NiPtGeSi(100) surface (Pmn2_1), slab thickness = 7.1 Å / GGA-PBE / work function 4.7 eV
Al2GeSiO7(010) surface (Cm), slab thickness = 11.8 Å / rigid-ion Morse (force field) / surface energy 2.5 J/m2
Ga4TeSe3 (Cm) / GLLB-SC / hole mass (harmonic mean over directions) 0.314 m_e
Zn5Se2Te3 (R3m) / WC (remark: doubtful: it includes the strain energy of another functional's geometry) / formation energy -0.4 eV/atom